First-principles data

According to r2SCAN meta-GGA, the (11-20) surface of RbPb2AsBr2 (space group P-6m2) (6.4 Å film) has a surface energy γ of 0.3 J m-2.
At the GGA-PBE level, a C atom occupying a N lattice site (next to 4 Hf and 2 Zr) in triclinic ordered Hf₀.₅Zr₀.₅N (space group P-1) (1 in 16) shows a ΔE_sub of 1.1 eV.